Simulation summary

compound & symmetry & method & remark & excess enthalpy over a mechanical mixture of Pm$\bar{3}$m LiHg and Pm$\bar{3}$m LiMg [meV atom⁻¹] \\
\hline
Li2MgHg & P4/mmm & DFT (PBEsol) & doubtful: it includes the strain energy of another functional's geometry & -44.22 \\